Calculated properties

Task: estimate the r2SCAN+rVV10 result for a T-phase (P4mm) PbZr0.5Ti0.5O3 (001) layer between two grounded Ni (001) contacts (16 cation planes thick, ending in (Zr,Ti)O2 below and PbO above, ordered alloy, fcc Ni strained to fit the film, single domain) (remark: not checked against measurements; an interface reacted; carriers spilled into the film in r2SCAN+rVV10, so barriers and fields reflect a pinned band edge, not the interface).
Answer: difference in average electron barrier height of the two interfaces (polarization up minus down) 0.88 eV and top-electrode voltage at which both polarization states are equally stable (to first order) 0.37 V

Q: What does transition-state theory on HSE06-D3(BJ)//r2SCAN+rVV10 give for the reaction MeOH → OMe* + H* (dissociative adsorption) on unpassivated InAs(110) surface (1.57 nm² cell) (remark: r2SCAN+rVV10 missed its lab check on barriers)?
A: The log10 r (r in s⁻¹ per free site), from the gas phase at 1 Torr and 200 °C is -5.6, the log10 r (r in s⁻¹ per free site), from the gas phase at 1 Torr and 300 °C is -4.3, the log10 r (r in s⁻¹ per free site), from the gas phase at 1 Torr and 400 °C is -3.3, the log10 of the rate coefficient in s⁻¹ for crossing the barrier out of the adsorbed state at 100 °C is -8.0, the log10 of the rate coefficient in s⁻¹ for crossing the barrier out of the adsorbed state at 200 °C is -3.7 and the log10 of the rate coefficient in s⁻¹ for crossing the barrier out of the adsorbed state at 300 °C is -0.9.